Q: What does DFT (r2SCAN) give for Sr5Rh in Pnma?
A: The electric field gradient Vzz at Rh is -2.11 ×10²¹ V/m² and the asymmetry parameter of the electric field gradient at Rh is 0.71.

Q: What does r²SCAN+rVV10 give for PtBi4 in I41/a?
A: The electric field gradient Vzz at Pt is 1.65 ×10²¹ V/m² and the asymmetry parameter of the electric field gradient at Pt is 0.00.

Q: What does DFT (r2SCAN) give for SrPtAuAl2 in P4/nmm?
A: The electric field gradient Vzz at Pt is -2.21 ×10²¹ V/m² and the asymmetry parameter of the electric field gradient at Pt is 0.00.

Task: estimate the DFT (r2SCAN) result for trigonal BaMgPt₂Si₂ in P3̄m1.
Answer: electric field gradient Vzz at Pt 16.2 ×10²¹ V/m² and asymmetry parameter of the electric field gradient at Pt 0.00

Task: estimate the DFT (r2SCAN) result for Ba2PtAuAl4 in Amm2.
Answer: electric field gradient Vzz at Pt 18.0 ×10²¹ V/m², asymmetry parameter of the electric field gradient at Pt 0.57, electric field gradient Vzz at Au 17.0 ×10²¹ V/m², asymmetry parameter of the electric field gradient at Au 0.40, modulus of the gold nuclear quadrupole coupling e²Qq/h 224 MHz and frequency of the uppermost Au NQR line 115 MHz

Task: estimate the r²SCAN+rVV10 result for monoclinic AuGaTe₄ in C2/m.
Answer: electric field gradient Vzz at Au -19.3 ×10²¹ V/m², asymmetry parameter of the electric field gradient at Au 0.19, modulus of the gold nuclear quadrupole coupling e²Qq/h 255 MHz and frequency of the uppermost Au NQR line 128 MHz

Q: What does DFT (r2SCAN) give for tetragonal AgBa₄Pt in P4/mmm?
A: The electric field gradient Vzz at Pt is -1.31 ×10²¹ V/m² and the asymmetry parameter of the electric field gradient at Pt is 0.00.

Task: estimate the DFT (r2SCAN) result for tetragonal CrPt₂Zn in I4/mmm.
Answer: electric field gradient Vzz at Pt 8.03 ×10²¹ V/m² and asymmetry parameter of the electric field gradient at Pt 0.00

Q: What does DFT (r2SCAN) give for monoclinic AuS₃ScSr in P2₁/m?
A: The electric field gradient Vzz at Au is 25.5 ×10²¹ V/m² and the asymmetry parameter of the electric field gradient at Au is 0.35.

Q: What does DFT (r2SCAN) give for tetragonal BaPtRhSn₂ in P4/nmm?
A: The electric field gradient Vzz at Rh is 1.47 ×10²¹ V/m².

Q: What does DFT (r2SCAN) give for tetragonal CaY₂Zn₂ in P4/mbm?
A: The electric field gradient Vzz at Ca is 2.85 ×10²¹ V/m², the asymmetry parameter of the electric field gradient at Ca is 0.13, the modulus of the calcium nuclear quadrupole coupling e²Qq/h is 2.81 MHz, the frequency of the uppermost Ca NQR line is 0.602 MHz, the electric field gradient Vzz at Y is 4.57 ×10²¹ V/m² and the asymmetry parameter of the electric field gradient at Y is 0.26.

Q: What does DFT (r2SCAN) give for orthorhombic Ga₂InIr₂NiZr₃ in Amm2?
A: The electric field gradient Vzz at Ir is 41.8 ×10²¹ V/m² and the asymmetry parameter of the electric field gradient at Ir is 0.14.

Task: estimate the DFT (r2SCAN) result for orthorhombic Mn₂Pd₃Pt in Cmmm.
Answer: electric field gradient Vzz at Pt -3.84 ×10²¹ V/m² and asymmetry parameter of the electric field gradient at Pt 0.41

Q: What does DFT (r2SCAN) give for cubic Ge₁₃Ir₄Tb₃ in Pm3̄n?
A: The electric field gradient Vzz at Ir is 6.25 ×10²¹ V/m², the asymmetry parameter of the electric field gradient at Ir is 0.00, the modulus of the iridium nuclear quadrupole coupling e²Qq/h is 123 MHz and the frequency of the uppermost Ir NQR line is 61.6 MHz.

Task: estimate the DFT (r2SCAN) result for Sc8CoPt2 in C2/m.
Answer: electric field gradient Vzz at Pt -19.5 ×10²¹ V/m² and asymmetry parameter of the electric field gradient at Pt 0.42

Task: estimate the DFT (r2SCAN) result for trigonal Au₂Ga₂LaSc in P3̄m1.
Answer: electric field gradient Vzz at Au 22.3 ×10²¹ V/m², asymmetry parameter of the electric field gradient at Au 0.00, modulus of the gold nuclear quadrupole coupling e²Qq/h 295 MHz and frequency of the uppermost Au NQR line 148 MHz